Simulation summary

| Compound | Symmetry | Method | Remark | Result |
|---|---|---|---|---|
| rhombohedral Ca₄N₂ClI | R-3m, no. 166 | r²SCAN+D4 | - | hole conductivity effective mass (directional harmonic mean) 0.777 m₀ |
| trigonal Zn₄SSe₂Te | P3m1, no. 156 | DFT-r2SCAN | - | hole conductivity effective mass (directional harmonic mean) 0.321 m₀ |
| Ca4TaNbN6 | C2 | DFT-r2SCAN | - | hole conductivity effective mass (directional harmonic mean) 0.564 m₀ |
| trigonal InAl₃P₃Sb | P3m1, no. 156 | DFT-r2SCAN | - | hole conductivity effective mass (directional harmonic mean) 0.292 m₀ |
| orthorhombic Cd₃ZnSeTe₃ | Pmm2, no. 25 | GLLB-SC | - | hole conductivity effective mass (directional harmonic mean) 0.210 m₀ |
| CsInRuH6 | P312 | DFT-HSE06 | doubtful | hole conductivity effective mass (directional harmonic mean) 3.760 m₀ |
| CsKNaLuF6 | I-4 | HISS+SOC | doubtful | hole conductivity effective mass (directional harmonic mean) 5.894 m₀ |
| rhombohedral Li₃BaSr₂P₃ | R32, no. 155 | PBEsol+D3(BJ) | doubtful | hole conductivity effective mass (directional harmonic mean) 0.200 m₀ |
| rhombohedral MgY₂HfO₆ | R-3, no. 148 | DFT-r2SCAN | - | hole conductivity effective mass (directional harmonic mean) 1.273 m₀; G_Hill 73.11 GPa; Young's modulus (Voigt–Reuss–Hill average) 182.3 GPa; C11 330.0 GPa; C12 131.2 GPa |
| BeZn3STe3 | R3m | r²SCAN+SOC | - | hole conductivity effective mass (directional harmonic mean) 0.238 m₀ |
| rhombohedral SrCaNBr | R3m, no. 160 | DFT-r2SCAN | doubtful | hole conductivity effective mass (directional harmonic mean) 2.725 m₀ |
| monoclinic cadmium stannate (Cd₂SnO₄) | C2/m, no. 12 | DFT-PBEsol | - | hole conductivity effective mass (directional harmonic mean) 1.351 m₀ |